Computed values

orthorhombic Ba4N2Se (space group Cmcm, #63) by DFT-r2SCAN → mean electron mass 0.57 m_e
Sr4SeSBr4 (space group C2/m) by DFT (LDA) (remark: doubtful) → mean electron mass 0.70 m_e